First-principles data

HISS predicts that a gallium atom occupying a carbon lattice site (GaC) (next to 4 Sn) in SnSi<sub>3</sub>C (Imm2, orthorhombic) (1 out of 10) has a density of states N(E) averaged over approximately E<sub>F</sub> ± 0.4 eV of 0.050 states/eV per atom.
PBEsol gives the (11-20) facet of NaLaSe<sub>2</sub> (R-3m, rhombohedral) (13.0 Å thin film) a conduction band minimum below the vacuum level of 2.67 eV.
HISS+SOC gives a (010) film of ScAlO<sub>3</sub> (thickness ≈ 8 Å, indices referred to the ordered cell) a theoretical direct band gap of 5.724 eV.
r2SCAN predicts that ordered HfCuSn<sub>0.5</sub>Si<sub>0.5</sub>As<sub>0.5</sub>P<sub>0.5</sub> (I2<sub>1</sub>2<sub>1</sub>2<sub>1</sub>, orthorhombic) has an excess enthalpy over a mechanical mixture of P-4m2 Hf<sub>2</sub>Cu<sub>2</sub>SnSiAs<sub>2</sub> and P-4m2 Hf<sub>2</sub>Cu<sub>2</sub>SnSiP<sub>2</sub> of 4.672 meV atom⁻¹.